Simulation summary

crystal & symmetry & method & mass density [g/cc] & energy relative to competing phases [meV/atom] \\
\hline
cubic LiCu$_{4}$AlO$_{8}$ & No. 216 & r2SCAN+U & 5.12 & 96 \\